Computed values

Within PBEsol, RuNiCu in P4mm (on the lattice of CoNiCu) is found to have a softest optical mode frequency at q = 0 (negative if unstable) of 103.5 cm-1.